Computed values

| Formula | Symmetry | Theory | Result |
|---|---|---|---|
| Si(O2)2 | I41/amd | r2SCAN | volume per atom 13.8 Å³ per atom |
| F₆Mn₂Na | Cmmm, #65 | r2SCAN+U | E_form -2.92 eV/atom |
| silver(II) fluoride | I4₁/a, #88 | r2SCAN | total magnetic moment per atom 0.00 μB per atom |
| BC₂Lu₂ | I4/mmm, #139 | r2SCAN | E_form -0.64 eV/atom |
| Be5Cl6F4 | I-4 | HSE06 | theoretical bandgap 7.77 eV |
| Li₂O₅SiZr | P4/nmm, #129 | r2SCAN+D4 | volume per atom 10.9 Å³ per atom |
| KNbF6 | P-31c | HSE06 | theoretical minimum direct energy gap 7.76 eV |
| LiLuO2 | P3m1 | r2SCAN | ρ_calc 7.10 g/cm³; E_compound − E_competing phases 59 meV/atom; cohesive energy 5.98 eV/atom |